When orthorhombic Ca$_2$Cu (space group Pnma) (+3.6% uniaxial strain along [100]) is calculated with PBE+D3(BJ), the atomic volume is 30 Å3/atom.